Simulation summary

According to r²SCAN, NbCoCuAl in F-43m has a real part of the dielectric function at 633 nm of -0.04 and an absorptive part ε_2 of the complex permittivity for 633 nm light of 25.